Computed values

Within r2SCAN, LiZr₃Fe₈ in P-4m2, tetragonal is found to have a formation energy of -0.07 eV per atom.

Li₄PdCd₃ in I4/mmm, tetragonal was studied in r2SCAN, where its formation energy equals -0.29 eV per atom.

Within PBEsol, ErSc₃O₆ in Ibca, orthorhombic is found to have a formation energy of -3.65 eV per atom.

Within r2SCAN, BaMo₂N₄ in Pmn2₁, orthorhombic is found to have a formation energy of -0.68 eV per atom.

PbICl3 in C2/m was studied in r²SCAN+rVV10, where its formation energy equals -0.93 eV per atom.

LuHfSbTe in R3m, rhombohedral was studied in PBEsol, where its formation energy equals -0.72 eV per atom.

PmTaO4 in P2/c was studied in r2SCAN, where its formation energy equals -3.52 eV per atom.

TlAlO2 in Pna21 was studied in r2SCAN, where its formation energy equals -2.33 eV per atom.

Within r2SCAN, Ca₃BiSb in R-3, rhombohedral is found to have a formation energy of -1.06 eV per atom.

CsLuS₂ in P-3m1, trigonal was studied in r2SCAN, where its formation energy equals -2.05 eV per atom.

Within r²SCAN+rVV10, KCuCO₃ in P2₁/m, monoclinic is found to have a formation energy of -1.49 eV per atom.

RaTa₂O₆ in P-31m, trigonal was studied in r2SCAN, where its formation energy equals -3.24 eV per atom.